Calculated properties

BN in F4̄3m, C_B–O_N, charge +1, spin 1/2, about C3v symmetry, nucleus: B with 1 O at 1.53 Å and 3 N at 1.53 to 1.55 Å, 2.91 Å from the atom with the most spin, mean of 3 alike; r2SCAN on HSE06 geometries; quadrupole coupling eQVzz/h of ¹¹B 1.36 MHz; net spin on the atom (in its Voronoi cell) 0.001 electrons